{"formula": "ZrTa2SiC4", "sg": "R3m, No. 160", "xc": "HSE06", "D(E) averaged from about 0.2 eV below to about 0.2 eV above EF [states/eV per atom]": 0.146}
{"formula": "Al2GeS", "sg": "I-42d, No. 122", "case": "at 2 GPa", "xc": "HSE06", "theoretical E_gap [eV]": 1.73}